First-principles data

ZnTe (dopant: As, doping density: 10^19.25/cm³, growth: 1000 °C at anion share 0.35) | VASP (PBEsol with hybrid band edges) | log10 of the holes per cm³: 19.24 | log10 of the compensating charge per cm³: 17.56 | supersaturation: -0.104 eV